When Zn_{Ni} (6-fold site) in Ni2Mo3O8 (space group P6_3mc) (1 in 4) is calculated with r2SCAN meta-GGA (remark: doubtful: the cells may differ in a second way, such as a distortion that only some of them made, so their differences needn't come from the stated change), the cell parameter a is 5.746 angstrom, the length of lattice vector c is 10.21 angstrom, the average nearest-neighbor distance at the 6-coordinate dopant site is 2.124 angstrom and the relative variation of the volume per atom is 3.702 %.
When MgLaRu (space group P31m) is calculated with r2SCAN meta-GGA, the cell parameter a is 7.295 angstrom and the length of lattice vector c is 4.297 angstrom.
When barium molybdate (space group P2_1/m) is calculated with HSE06 hybrid DFT, the cell parameter a is 4.769 angstrom, the cell length b is 5.909 angstrom, the length of lattice vector c is 7.587 angstrom, the mass density is 4.642 g/cm3, the mean nearest-neighbour distance is 1.893 angstrom and the lattice parameter β (conventional cell) is 95.93 °. Experiment gives BaMoO4 (scheelite, I41/a) a density of 4.87 g/cm³ (X-ray density, X-ray diffraction).
When YRhPO (space group P4/nmm) is calculated with r2SCAN meta-GGA, the cell parameter a is 3.932 angstrom, the length of lattice vector c is 8.042 angstrom, the mass density is 6.377 g/cm3, the mean nearest-neighbour distance is 2.290 angstrom and the shortest interatomic contact is 2.244 angstrom.
We ran r2SCAN meta-GGA on Sn_{Al} in Sc9ZrAl2 (space group P4/mmm) (1 in 4) and found that its cell parameter a is 4.475 angstrom, its length of lattice vector c is 13.66 angstrom, its average nearest-neighbor distance at the 12-coordinate dopant site is 3.194 angstrom and its relative variation of the volume per atom is 0.889 %.
We ran r2SCAN meta-GGA on PtGeTe (space group P2_13) and found that its cell parameter a is 6.296 angstrom.
We ran GGA-PBEsol on Pb substituting for Nb (5-fold site) in γ-Nb4N3 (space group I4/mmm) (12.5% Pb) and found that its cell parameter a is 4.475 angstrom, its length of lattice vector c is 8.585 angstrom, its average nearest-neighbor distance at the 5-coordinate dopant site is 2.494 angstrom and its relative variation of the volume per atom is 5.266 %.
When VFe2Ni3 (space group P4/mmm) is calculated with GGA-PBEsol, the cell parameter a is 2.474 angstrom, the length of lattice vector c is 10.74 angstrom, the mass density is 8.552 g/cm3, the mean nearest-neighbour distance is 2.474 angstrom and the mean bond length at the Ni site for 12-fold coordination is 2.494 angstrom.
When Br_{Se} (next to 4 Cd) in ordered Cd0.6Zn0.4Se0.6Te0.4 (space group P1) (1 in 9) is calculated with r2SCAN meta-GGA, the cell parameter a is 4.340 angstrom, the cell length b is 6.140 angstrom, the length of lattice vector c is 11.58 angstrom, the average nearest-neighbor distance at the 4-coordinate dopant site is 2.893 angstrom and the relative variation of the volume per atom is 2.114 %.
When Pd2Ni2GeSi (space group P4mm) is calculated with r2SCAN meta-GGA, the cell parameter a is 3.567 angstrom and the length of lattice vector c is 6.145 angstrom.
We ran r2SCAN meta-GGA on Ba2AuSn3 (space group Fmmm) and found that its cell parameter a is 9.619 angstrom, its cell length b is 10.17 angstrom and its length of lattice vector c is 16.61 angstrom.
We ran r2SCAN meta-GGA on Zn_{Si} in ditantalum silicide (space group I4/mcm) (1 in 8) and found that its cell parameter a is 6.181 angstrom, its length of lattice vector c is 5.047 angstrom, its average nearest-neighbor distance at the 10-coordinate dopant site is 2.625 angstrom and its relative variation of the volume per atom is 0.364 %.
We ran r2SCAN meta-GGA on F_{N} (site 2 of 2) in Hf4ZnN3 (space group P6_3/mmc) (1 in 18) and found that its cell parameter a is 3.217 angstrom, its length of lattice vector c is 24.33 angstrom, its average nearest-neighbor distance at the 6-coordinate dopant site is 2.438 angstrom and its relative variation of the volume per atom is 0.779 %.
When Ga3Al4P3Sb4 (space group Cm) is calculated with GGA-PBEsol, the cell parameter a is 17.96 angstrom, the cell length b is 4.136 angstrom and the length of lattice vector c is 10.12 angstrom.
We ran r2SCAN meta-GGA on Lu substituting for Y (next to 3 P and 3 Te) in Y8P3Te4Se (space group R-3m) (1 in 16) and found that its cell parameter a is 8.266 angstrom, its length of lattice vector c is 21.11 angstrom, its average nearest-neighbor distance at the 6-coordinate dopant site is 2.938 angstrom and its relative variation of the volume per atom is -0.449 %.
We ran r2SCAN meta-GGA on Ti6RuCo3Cu2 (space group P4mm) (remark: doubtful) and found that its cell parameter a is 3.029 angstrom and its length of lattice vector c is 18.17 angstrom.